First-principles data

Compound  Symmetry  System  Functional  Remark  Result
Y2MoN2O2  P-6m2  -  RPBE  doubtful  spin polarization near EF -38.31 %
CuMoN2  No. 194  -  GGA-PBEsol  -  spin polarization near EF -45.17 %; highest spin magnetic moment among all atomic sites 0.339 Bohr magnetons
LiFe6SnGe3  R3m  -  GGA-PBEsol  doubtful  spin polarization near EF -49.43 %
Os3Si  No. 225  on the lattice of Mo3Si  GGA-PBE  doubtful  spin polarization near EF 2.57 %; highest spin magnetic moment among all atomic sites 0.098 Bohr magnetons
Tl2MnCoBr6  No. 164  +1.5% biaxial strain in the (0001) plane  GGA-PBE  doubtful  spin polarization near EF -65.56 %
Bi2RuFeO6  No. 146  +2.4% biaxial strain in the (0001) plane, other dimensions held  GGA-PBE  not the ground state; doubtful  spin polarization near EF 33.67 %
VSnS2Se2  -  sheet  WC  doubtful  spin polarization near EF 39.47 %; highest spin magnetic moment among all atomic sites 0.715 Bohr magnetons
YBaCuFeO5  No. 99  -1.5% biaxial strain in the (001) plane  GGA-PBE  doubtful  spin polarization near EF -17.35 %; ⟨σ∥⟩ (tension positive) -4.970 GPa